First-principles data

cubic AsGa in F-43m, substitutional Fe on the Ga sublattice at an anti-phase boundary on (110), after shear displacement parallel to the boundary plane, starting from the ideal structure, defect charge q = 0 | r2SCAN meta-GGA (remark: an electronic state is unsure; a structure wasn't relaxed in its final electronic state) | m_Fe at the fault-plane nearest site: 3.10 μB | magnetic moment of Fe far from the fault: 3.65 μB